DFT results

Q: What does HSE06-D3(BJ)//r2SCAN+rVV10 with a CCSD(T) cluster correction give for the etch step (*Si)3Si(CH3) + H2O(g) + H2O(g) → (*Si)3Si(OH) + CH4(g) + H2O(g) (H2O replacing CH3, with a second H2O as the proton's relay) on CH3-Si(111) (every atop Si site bearing one CH3) (periodic slab with a lateral area of 1.15 nm²) (remark: not checked against measurements)?
A: The co-adsorption energy of the two reactant molecules (negative if bound) is -0.42 eV, the energy of the separated products relative to the separated reactants is -0.86 eV, the ΔE (separated reactants → adsorbed products) is -1.23 eV and the E(both gaseous products desorbed) − E(both adsorbed) is 0.36 eV.

Task: estimate the rev-vdW-DF2//r2SCAN+rVV10 result for the etch step (*O)2Si(OH)2 + H2O(g) + NH3(g) → (*O)Si(OH)3 + *OH + NH3(g) (H2O breaking the Si-O back bond, with NH3 as the proton's relay) on hydroxylated α-quartz SiO2(0001) (9.7 geminal silanols/nm²) (periodic slab with a lateral area of 1.44 nm²) (remark: not checked against measurements).
Answer: co-adsorption energy of the two reactant molecules (negative if bound) -1.11 eV, energy of the separated products relative to the separated reactants 0.58 eV, overall reaction energy at the best site identified (reactants and products both separated) 0.16 eV and ΔE (separated reactants → adsorbed products) 0.19 eV

Q: What does HSE06-D3(BJ)//r2SCAN+rVV10 with a CCSD(T) cluster correction give for the etch step (*N)3Si(NH2) + HF(g) + HF(g) → (*N)2SiF(NH2) + *NH + HF(g) (HF breaking the Si-N back bond, with a second HF as the proton's relay) on NH2/NH-terminated β-Si3N4(10-10) (4.5 NH2/nm², 4.5 NH/nm²) (periodic slab with a lateral area of 1.32 nm²) (remark: not checked against measurements; a lower adsorbed state, with the proton already passed, may exist; a proton is already shared or passed in the adsorbed state)?
A: The co-adsorption energy of the two reactant molecules (negative if bound) is -1.61 eV.